Calculations on the asymmetric 73° grain boundary (4 -1 -3)/(-2 1 15) in D023 Al3Zr with PBEsol + Landauer transport (remark: the same calculation in r2SCAN missed its lab check on pure metals' clean boundaries) yield a RA of 2.87 fΩ m², a mean electron reflectance with the (4 -1 -3) grain as the incident side of 58.2 %, a mean electron reflectance with the (-2 1 15) grain as the incident side of 46.5 % and a G/A (Landauer) of 0.1824 ×10¹⁵ S/m².